Simulation summary

With HSE06, we obtain for CdZn6O7 (Imm2) a unit-cell parameter a of 3.270 angstrom, a cell parameter along the b axis of 23.08 angstrom and a lattice parameter c of 4.624 angstrom.

With r2SCAN, we obtain for GeSi2 (P63/mmc) a unit-cell parameter a of 3.879 angstrom and a lattice parameter c of 19.26 angstrom.

With r2SCAN, we obtain for P substituting for S in In5Te2Se2S (R3m) (1 in 4) a unit-cell parameter a of 4.205 angstrom, a lattice parameter c of 51.93 angstrom, an average distance from the dopant site to its 6 nearest neighbors of 2.810 angstrom and a change in average atomic volume of -1.406 %.

Calculations on the point defect Pb$_{Ta}$ in tetragonal TaMn$_{2}$Ge (P4/mmm, #123) (1 of 8 replaced) with PBEsol yield a unit-cell parameter a of 4.121 angstrom, a lattice parameter c of 3.061 angstrom, an average distance from the dopant site to its 8 nearest neighbors of 2.615 angstrom and a change in average atomic volume of 1.452 %.

Calculations on monoclinic LaPtSn$_{2}$ (P2$_{1}$/m, #11) with r2SCAN yield a unit-cell parameter a of 4.695 angstrom, a cell parameter along the b axis of 9.526 angstrom and a lattice parameter c of 9.193 angstrom.

Calculations on the point defect As$_{P}$ (next to 1 Si) in triclinic ZrSiP$_{2}$ (P1, #1) (1 of 14 replaced) with r2SCAN yield a unit-cell parameter a of 3.644 angstrom, a cell parameter along the b axis of 3.731 angstrom, a lattice parameter c of 5.362 angstrom, a mean separation between the doped site and its nearest neighbour (NN) of 2.299 angstrom and a change in average atomic volume of 0.798 %.

Calculations on CeRh3B (Pm-3m) with PBEsol yield a unit-cell parameter a of 4.178 angstrom, a crystallographic density D$_{x}$ of 10.47 g/cm3, an average distance from each atom to its closest neighbor of 2.262 angstrom and a mean nearest-neighbour (NN) distance of rhodium for a coordination number of 2 of 2.089 angstrom. Measurements on it find a = 4.188 Å (anti-perovskite, X-ray diffraction).

Calculations on the point defect Ta$_{V}$ (next to 4 Co, 6 Ga and 4 V) in rhombohedral V$_{3}$Co$_{2}$Ga$_{2}$ (R$\bar{3}$m, #166) (1 of 12 replaced) with r2SCAN (remark: doubtful) yield a unit-cell parameter a of 4.163 angstrom, a lattice parameter c of 17.92 angstrom, an average distance from the dopant site to its 14 nearest neighbors of 2.768 angstrom and a change in average atomic volume of 2.169 %.

With r2SCAN, we obtain for the point defect Zr$_{Ti}$ in hexagonal Ti$_{3}$Se$_{4}$ (P6$_{3}$/m, #176) (1 of 12 replaced) a unit-cell parameter a of 9.921 angstrom, a lattice parameter c of 3.602 angstrom, an average distance from the dopant site to its 6 nearest neighbors of 2.671 angstrom and a change in average atomic volume of 1.633 %.

With r2SCAN, we obtain for rhombohedral Lu$_{2}$ScAlO$_{6}$ (R3, #146) a unit-cell parameter a of 5.321 angstrom and a lattice parameter c of 15.51 angstrom.

With r2SCAN, we obtain for Pd2AuTe6 (P-31m) a unit-cell parameter a of 7.133 angstrom, a lattice parameter c of 5.175 angstrom, a crystallographic density D$_{x}$ of 8.559 g/cm3, an average distance from each atom to its closest neighbor of 2.741 angstrom and a closest atom–atom distance of 2.729 angstrom.

Calculations on Bi substituting for In (next to 2 In and 10 Sr) in Sr7In3O2 (P2/m) (1 in 6) with r2SCAN yield a unit-cell parameter a of 5.189 angstrom, a cell parameter along the b axis of 5.190 angstrom, a lattice parameter c of 13.13 angstrom, an average distance from the dopant site to its 12 nearest neighbors of 3.669 angstrom and a change in average atomic volume of 0.676 %.

Calculations on the point defect Cd$_{Sb}$ in orthorhombic Nb$_{5}$Ge$_{2}$Sb (Fmmm, #69) (1 of 4 replaced) with r2SCAN yield a unit-cell parameter a of 9.632 angstrom, a cell parameter along the b axis of 9.633 angstrom, a lattice parameter c of 12.13 angstrom, an average distance from the dopant site to its 10 nearest neighbors of 2.883 angstrom and a change in average atomic volume of -0.121 %.

Calculations on tetragonal Tl$_{2}$TiFCl$_{4}$ (P4/mmm, #123) with r2SCAN yield a unit-cell parameter a of 7.487 angstrom and a lattice parameter c of 3.943 angstrom.

With r2SCAN, we obtain for trigonal HfNiAuAl (P$\bar{3}$m1, #164) a unit-cell parameter a of 4.241 angstrom, a lattice parameter c of 8.338 angstrom, a crystallographic density D$_{x}$ of 11.79 g/cm3, an average distance from each atom to its closest neighbor of 2.547 angstrom and a closest atom–atom distance of 2.520 angstrom.

With r2SCAN, we obtain for C substituting for Se in Y5NiSe4 (I4/m) (1 in 12) a unit-cell parameter a of 9.000 angstrom, a lattice parameter c of 5.756 angstrom, an average distance from the dopant site to its 6 nearest neighbors of 2.576 angstrom and a change in average atomic volume of -2.347 %.